Calculated properties

a pseudomorphic Rh film on Ni(111) was studied in r2SCAN+rVV10, where its biaxial coherency strain relative to the film's own unstrained face-centered cubic (111) plane (positive in tension) equals -8.5 %.

a pseudomorphic V film on Cu(110) was studied in r2SCAN+rVV10, where its ε_xx = ε_yy relative to fcc (110) at equal atomic volume (positive = tension) equals -5.0 %.

a pseudomorphic Pd film on Cu(111) was studied in r2SCAN+rVV10, where its biaxial coherency strain relative to the film's own unstrained face-centered cubic (111) plane (positive in tension) equals -8.5 %.

a pseudomorphic Ir film on Pt(110) was studied in r2SCAN+rVV10, where its biaxial coherency strain relative to the film's own unstrained face-centered cubic (110) plane (positive in tension) equals 2.4 %.

Within r2SCAN+rVV10, a pseudomorphic Re film on Ag(111) is found to have an in-plane biaxial strain relative to the film's own bulk hcp (0001) (positive = tensile) of 4.8 %.

Within r2SCAN+rVV10, a pseudomorphic Ni film on Ir(100) is found to have a biaxial coherency strain relative to the film's own unstrained face-centered cubic (100) plane (positive in tension) of 10.6 % and an equi-biaxial in-plane strain referenced to volume-matched bcc (100) (positive = tensile) of -1.5 %.

pseudomorphic Al on Rh(100) was studied in r2SCAN+rVV10, where its biaxial coherency strain relative to the film's own unstrained face-centered cubic (100) plane (positive in tension) equals -5.0 %.

Within r2SCAN+rVV10, the coherent Ta/TiC(100) film-substrate system, with Ta strained to the bare substrate is found to have a biaxial coherency strain relative to the film's own unstrained body-centered cubic (100) plane (positive in tension) of -7.3 % and an ε_xx = ε_yy relative to fcc (100) at equal atomic volume (positive = tension) of 4.1 %.

Within r2SCAN+rVV10, pseudomorphic Ti on Ir(110) is found to have an ε_xx = ε_yy relative to fcc (110) at equal atomic volume (positive = tension) of -6.4 %.

Within r2SCAN+rVV10, the coherent Mg/ZrN(100) film-substrate system, with Mg strained to the bare substrate is found to have an ε_xx = ε_yy relative to fcc (100) at equal atomic volume (positive = tension) of 2.2 %.

Within r2SCAN+rVV10, a pseudomorphic Mo film on Ta(100) is found to have a biaxial coherency strain relative to the film's own unstrained body-centered cubic (100) plane (positive in tension) of 4.8 %.

pseudomorphic Ag on bare TiC(100) was studied in r2SCAN+rVV10, where its biaxial coherency strain relative to the film's own unstrained face-centered cubic (100) plane (positive in tension) equals 6.0 %.

Within r2SCAN+rVV10, a pseudomorphic Ag film on Ir(100) is found to have a biaxial coherency strain relative to the film's own unstrained face-centered cubic (100) plane (positive in tension) of -6.0 %.

pseudomorphic W on Pt(110) was studied in r2SCAN+rVV10, where its ε_xx = ε_yy relative to fcc (110) at equal atomic volume (positive = tension) equals -1.4 %.

Within r2SCAN+rVV10, a pseudomorphic Cu overlayer on bare θ-TaN(0001)-Ta is found to have a biaxial coherency strain relative to the film's own unstrained face-centered cubic (111) plane (positive in tension) of 16.4 %.

Within r2SCAN+rVV10, a pseudomorphic Ti film on Hf(0001) is found to have an in-plane biaxial strain relative to the film's own bulk hcp (0001) (positive = tensile) of 8.8 %.